Computed values

Crystal, Space group, Functional, Result
tetragonal Ba2In3Pd4Sb, P-4m2, DFT (r2SCAN), Ba 5d partial density of states at the Fermi level per eV per Ba atom 0.41; Pd 4d partial density of states at the Fermi level per eV per Pd atom 0.19; In 5s partial density of states at the Fermi level per eV per In atom 0.087; In 5p partial density of states at the Fermi level per eV per In atom 0.54; Sb 5s partial density of states at the Fermi level per eV per Sb atom 0.041; Sb 5p partial density of states at the Fermi level per eV per Sb atom 0.39
monoclinic Ba6Ga3Zn, P2_1/m, DFT (r2SCAN), Ba 5d partial density of states at the Fermi level per eV per Ba atom 0.66; Zn 3d partial density of states at the Fermi level per eV per Zn atom 0.005; Ga 4s partial density of states at the Fermi level per eV per Ga atom 0.032; Ga 4p partial density of states at the Fermi level per eV per Ga atom 0.49
orthorhombic Al5Fe6Mn, Cmmm, DFT (r2SCAN), Mn 3d partial density of states at the Fermi level per eV per Mn atom 0.61; Fe 3d partial density of states at the Fermi level per eV per Fe atom 0.88; Al 3p partial density of states at the Fermi level per eV per Al atom 0.17
rhombohedral BiPZr2, R3m, DFT (r2SCAN), Zr 4d partial density of states at the Fermi level per eV per Zr atom 0.16; Bi 6s partial density of states at the Fermi level per eV per Bi atom 0.001; Bi 6p partial density of states at the Fermi level per eV per Bi atom 0.026; P 3p partial density of states at the Fermi level per eV per P atom 0.008
cubic Al16Pd7Sc6, Fm-3m, DFT (r2SCAN), Sc 3d partial density of states at the Fermi level per eV per Sc atom 1.13; Pd 4d partial density of states at the Fermi level per eV per Pd atom 0.18; Al 3p partial density of states at the Fermi level per eV per Al atom 0.26
hexagonal Ag2SrZn3, P6/mmm, DFT (r2SCAN), Sr 4d partial density of states at the Fermi level per eV per Sr atom 0.90; Ag 4d partial density of states at the Fermi level per eV per Ag atom 0.045; Zn 3d partial density of states at the Fermi level per eV per Zn atom 0.006
LiAg2Al, Fm-3m, DFT (r2SCAN), Ag 4d partial density of states at the Fermi level per eV per Ag atom 0.057; Al 3p partial density of states at the Fermi level per eV per Al atom 0.58
tetragonal Co2Si2Zr, I4/mmm, DFT (r2SCAN), Zr 4d partial density of states at the Fermi level per eV per Zr atom 0.67; Co 3d partial density of states at the Fermi level per eV per Co atom 0.51; Si 3p partial density of states at the Fermi level per eV per Si atom 0.11
tetragonal AgAl4Ba2Ge3, P-4m2, DFT (r2SCAN), Ba 5d partial density of states at the Fermi level per eV per Ba atom 0.33; Ag 4d partial density of states at the Fermi level per eV per Ag atom 0.038; Al 3p partial density of states at the Fermi level per eV per Al atom 0.25; Ge 4s partial density of states at the Fermi level per eV per Ge atom 0.057; Ge 4p partial density of states at the Fermi level per eV per Ge atom 0.12
rhombohedral CaFe4Mn4O24Sr7, R3m, r2SCAN+U, Sr 4d partial density of states at the Fermi level per eV per Sr atom 0.009; Ca 3d partial density of states at the Fermi level per eV per Ca atom 0.010; Mn 3d partial density of states at the Fermi level per eV per Mn atom 0.040; Fe 3d partial density of states at the Fermi level per eV per Fe atom 0.12; O 2p partial density of states at the Fermi level per eV per O atom 0.29
tetragonal BaCa2CoLa, P4/mmm, DFT (r2SCAN), Ba 5d partial density of states at the Fermi level per eV per Ba atom 0.74; Ca 3d partial density of states at the Fermi level per eV per Ca atom 0.27; La 5d partial density of states at the Fermi level per eV per La atom 0.57; La 4f partial density of states at the Fermi level per eV per La atom 0.041; Co 3d partial density of states at the Fermi level per eV per Co atom 0.23
Mn2CoIn, Imm2, DFT (r2SCAN), Mn 3d partial density of states at the Fermi level per eV per Mn atom 0.31; Co 3d partial density of states at the Fermi level per eV per Co atom 0.29; In 5s partial density of states at the Fermi level per eV per In atom 0.023; In 5p partial density of states at the Fermi level per eV per In atom 0.20
orthorhombic Cu4La3Mg4, Immm, DFT (r2SCAN), La 5d partial density of states at the Fermi level per eV per La atom 1.36; La 4f partial density of states at the Fermi level per eV per La atom 0.14; Cu 3d partial density of states at the Fermi level per eV per Cu atom 0.076
tetragonal In2IrPt, P4/mmm, DFT (r2SCAN), Ir 5d partial density of states at the Fermi level per eV per Ir atom 0.22; Pt 5d partial density of states at the Fermi level per eV per Pt atom 0.23; In 5s partial density of states at the Fermi level per eV per In atom 0.026; In 5p partial density of states at the Fermi level per eV per In atom 0.16
Ag3Zn13, Amm2, DFT (r2SCAN), Ag 4d partial density of states at the Fermi level per eV per Ag atom 0.048; Zn 3d partial density of states at the Fermi level per eV per Zn atom 0.009
Ca2Pd3Sn, R-3m, DFT (r2SCAN), Ca 3d partial density of states at the Fermi level per eV per Ca atom 0.15; Pd 4d partial density of states at the Fermi level per eV per Pd atom 0.12; Sn 5s partial density of states at the Fermi level per eV per Sn atom 0.059; Sn 5p partial density of states at the Fermi level per eV per Sn atom 0.24
orthorhombic NiSi2Yb, Cmcm, DFT (r2SCAN), Yb 5d partial density of states at the Fermi level per eV per Yb atom 0.36; Yb 4f partial density of states at the Fermi level per eV per Yb atom 1.06; Ni 3d partial density of states at the Fermi level per eV per Ni atom 0.32; Si 3p partial density of states at the Fermi level per eV per Si atom 0.23
orthorhombic BaLa4S6, Cmcm, r2SCAN+rVV10, Ba 5d partial density of states at the Fermi level per eV per Ba atom 0.075; La 5d partial density of states at the Fermi level per eV per La atom 0.64; La 4f partial density of states at the Fermi level per eV per La atom 0.12; S 3p partial density of states at the Fermi level per eV per S atom 0.053
Ti6CuBi2, P-62m, DFT (r2SCAN), Ti 3d partial density of states at the Fermi level per eV per Ti atom 0.92; Cu 3d partial density of states at the Fermi level per eV per Cu atom 0.25; Bi 6s partial density of states at the Fermi level per eV per Bi atom 0.007; Bi 6p partial density of states at the Fermi level per eV per Bi atom 0.046
monoclinic AsSc4SiTe2, P2/m, DFT (r2SCAN), Sc 3d partial density of states at the Fermi level per eV per Sc atom 0.56; Si 3p partial density of states at the Fermi level per eV per Si atom 0.066; As 4s partial density of states at the Fermi level per eV per As atom 0.002; As 4p partial density of states at the Fermi level per eV per As atom 0.040; Te 5s partial density of states at the Fermi level per eV per Te atom 0.001; Te 5p partial density of states at the Fermi level per eV per Te atom 0.059
hexagonal Ca3Ga3Ge2Rh, P-62m, DFT (r2SCAN), Ca 3d partial density of states at the Fermi level per eV per Ca atom 0.48; Rh 4d partial density of states at the Fermi level per eV per Rh atom 0.60; Ga 4s partial density of states at the Fermi level per eV per Ga atom 0.079; Ga 4p partial density of states at the Fermi level per eV per Ga atom 0.66; Ge 4s partial density of states at the Fermi level per eV per Ge atom 0.020; Ge 4p partial density of states at the Fermi level per eV per Ge atom 0.49
HoCu2Si2, I4/mmm, DFT (r2SCAN), Ho 5d partial density of states at the Fermi level per eV per Ho atom 0.37; Cu 3d partial density of states at the Fermi level per eV per Cu atom 0.080; Si 3p partial density of states at the Fermi level per eV per Si atom 0.22
rhombohedral IrMg6Zn12, R-3, DFT (r2SCAN), Ir 5d partial density of states at the Fermi level per eV per Ir atom 0.29; Zn 3d partial density of states at the Fermi level per eV per Zn atom 0.006
Nb2CoAu, P4/mmm, DFT (r2SCAN), Nb 4d partial density of states at the Fermi level per eV per Nb atom 1.02; Co 3d partial density of states at the Fermi level per eV per Co atom 0.42; Au 5d partial density of states at the Fermi level per eV per Au atom 0.14
orthorhombic Ce2PaS6, Immm, DFT (r2SCAN), Ce 5d partial density of states at the Fermi level per eV per Ce atom 0.028; Ce 4f partial density of states at the Fermi level per eV per Ce atom 2.70; Pa 6d partial density of states at the Fermi level per eV per Pa atom 0.019; Pa 5f partial density of states at the Fermi level per eV per Pa atom 0.12; S 3p partial density of states at the Fermi level per eV per S atom 0.038
rhombohedral Au2PdSn3, R-3c, DFT (r2SCAN), Pd 4d partial density of states at the Fermi level per eV per Pd atom 0.18; Au 5d partial density of states at the Fermi level per eV per Au atom 0.084; Sn 5s partial density of states at the Fermi level per eV per Sn atom 0.095; Sn 5p partial density of states at the Fermi level per eV per Sn atom 0.39
orthorhombic CoZn6, Cmmm, DFT (r2SCAN), Co 3d partial density of states at the Fermi level per eV per Co atom 0.88; Zn 3d partial density of states at the Fermi level per eV per Zn atom 0.007
rhombohedral AsTe3, R-3m, r2SCAN+rVV10, As 4s partial density of states at the Fermi level per eV per As atom 0.049; As 4p partial density of states at the Fermi level per eV per As atom 0.38; Te 5s partial density of states at the Fermi level per eV per Te atom 0.033; Te 5p partial density of states at the Fermi level per eV per Te atom 0.50
orthorhombic Ni5RhSc6, Cmmm, DFT (r2SCAN), Sc 3d partial density of states at the Fermi level per eV per Sc atom 0.50; Ni 3d partial density of states at the Fermi level per eV per Ni atom 0.48; Rh 4d partial density of states at the Fermi level per eV per Rh atom 0.32
Gd3Mg2Au3Al, Amm2, DFT (r2SCAN), Gd 5d partial density of states at the Fermi level per eV per Gd atom 0.98; Gd 4f partial density of states at the Fermi level per eV per Gd atom 0.048; Au 5d partial density of states at the Fermi level per eV per Au atom 0.070; Al 3p partial density of states at the Fermi level per eV per Al atom 0.69
hexagonal Al9Fe2Sr, P6/mmm, DFT (r2SCAN), Sr 4d partial density of states at the Fermi level per eV per Sr atom 0.15; Fe 3d partial density of states at the Fermi level per eV per Fe atom 0.92; Al 3p partial density of states at the Fermi level per eV per Al atom 0.26
Y14ScMg, Amm2, DFT (r2SCAN), Y 4d partial density of states at the Fermi level per eV per Y atom 0.77; Sc 3d partial density of states at the Fermi level per eV per Sc atom 0.86